When a surface Zn atom (bonded to 3 O, and to O of the adsorbate; 0.7 Å below the adsorbate-free surface's top heavy atom; one of 3 alike) beside reacted Si(OEt)4 (split into C6H15O3Si (on O and Zn) and C2H5O (on Zn)) on clean amorphous InGaZnO4 surface (surface coverage 0.86 nm⁻²) is calculated with HSE06 ΔSCF on r2SCAN+rVV10 geometries (remark: its lab check passed, but had no case like this; one small patch, and a learned potential made the glass; its calibration, in a metal, may not carry over; other products may be lower), the Zn 2p3/2 core-level binding energy (CLBE, from the surface's pre-adsorption vacuum level, aligned to one measured peak) is 1027.76 eV. We ran HSE06 ΔSCF on r2SCAN+rVV10 geometries on a surface Zn atom (bonded to 3 O, and to Cl of the adsorbate; 0.1 Å below the adsorbate-free surface's top heavy atom) beside the adsorbed product of the step MoO2Cl2 → MoO2Cl* + Cl* on bare wurtzite ZnO(10-10) (coverage 0.75 per nm²) (remark: its lab check passed, but had no case like this; its calibration, in a metal, may not carry over; the product may have lower forms) and found that its Zn 2p3/2 core-level binding energy (CLBE, from the surface's pre-adsorption vacuum level, aligned to one measured peak) is 1026.45 eV.